First-principles data

Calculations on ordered Cd₂FeSe₁.₅Te₁.₅ (space group #6) with DFT (PBE) yield a ⟨d⟩ from the Fe site to its 4 NNs of 2.607 Å.

Calculations on CdFeSSe (space group #8) with DFT (PBEsol) yield a ⟨d⟩ from the Fe site to its 4 NNs of 2.373 Å.